1. Sr3WO6 (R-3): r2SCAN K_0 103 GPa
2. Hf5Ge4 (Pnma, No. 62): r2SCAN K_0 138 GPa
3. CaSb4Te7 (P-3m1, No. 164): r2SCAN+rVV10 K_0 32 GPa
4. ordered VW0.75Mo0.25 (Pmmm, No. 47): r2SCAN K_0 253 GPa
5. NaAgHfCl6 (P-31c, No. 163): r2SCAN+rVV10 K_0 25 GPa
6. HfZr2PtAu2Al3 (Amm2, No. 38): r2SCAN K_0 155 GPa
7. Ta4Co5As5 (I-4, No. 82): r2SCAN K_0 176 GPa
8. ScPd3Zn2 (Cmmm, No. 65): r2SCAN K_0 144 GPa
9. CaIr2GaSi (P4/nmm, No. 129): r2SCAN K_0 157 GPa
10. Tb2Sn2O7 (Fd-3m, No. 227): r2SCAN K_0 189 GPa
11. Cr3(PO4)2 (P-1, No. 2): r2SCAN+U K_0 72 GPa
12. TaNiIr (P63/mmc, No. 194): r2SCAN K_0 290 GPa
13. LaPt3Au2 (P6/mmm, No. 191): r2SCAN K_0 166 GPa
14. CsMoO3(IO3) (Pna21, No. 33): r2SCAN K_0 35 GPa
15. K2Al2Sb2O7 (P-3m1): r2SCAN K_0 52 GPa
16. Ca2La3 (R-3m, No. 166): r2SCAN K_0 21 GPa
17. CaGeF4 (Amm2, No. 38): r2SCAN K_0 67 GPa
18. Sc4TeSe2 (Cmcm): r2SCAN K_0 79 GPa
19. Ba3CrN3 (P63/m, No. 176): r2SCAN K_0 34 GPa
20. MgNb2Co3Bi3 (Cc, No. 9): r2SCAN K_0 128 GPa
21. Ba2GaBiO (P21/m, No. 11): r2SCAN+rVV10 K_0 36 GPa
22. Ca3ZnAl4O10 (Pca21): r2SCAN K_0 105 GPa
23. La2MnN3 (Immm, No. 71): r2SCAN K_0 148 GPa
24. SmNiGa4 (Cmcm, No. 63): r2SCAN K_0 95 GPa